Calculated properties

optB88-vdW run on FeCo4Pt (P6/mmm), +4.5% shear strain between [0001] and [11-20] finished: magnetic moment = 1.6 μ_B/atom
PET-OMat-S (machine-learned potential) run on Ba2IrNiZn6 (R-3m), +1% uniaxial strain along [1-100] finished: volume = 22 Å^3/atom
PBEsol run on TaMo6 (Fmmm) (remark: doubtful) finished: total-energy difference E − E_I4/mmm = 32.10 meV per atom
SevenNet-l3i5 (machine-learned potential) run on Al3 Cu1 Ru2 (P4/mmm, tetragonal) finished: volume = 14 Å^3/atom
HSE06 run on Al1 Cu1 O1 Te1 (P4/nmm, tetragonal) (remark: doubtful: it includes the strain energy of another functional's geometry) finished: formation energy = -1.1 eV per atom
vdW-DF3-opt1 run on Cu1 Pd2 Sn1 (P4/mmm, tetragonal), 6 GPa finished: density of states N(E) averaged over approximately EF ± 0.2 eV = 0.377 states/eV per atom, avg. Fermi velocity vF = 7.142 10⁵ m/s
HSE06 run on Ge1 Nb2 Ti1 (Cmcm, orthorhombic) finished: volume = 17 Å^3/atom
r2SCAN run on Cs1 K1 S1 (Pnma, orthorhombic), same cell size and shape as RbKS finished: average nearest-neighbor distance = 3.226 Å, average distance from the Cs site to its 11 nearest neighbors = 3.689 Å